Calculated properties

OSc6Sn2 [Fm-3m] by r2SCAN meta-GGA → lightness in the CIE L*a*b* color space 69, a* 1, b* value -2, CIELAB chroma C* 3